{"compound": "Mg2Zr2PdPt3", "space_group": "Imm2", "method": "r²SCAN", "average distance from Pt to its 11 nearest neighbors [Å]": 2.834}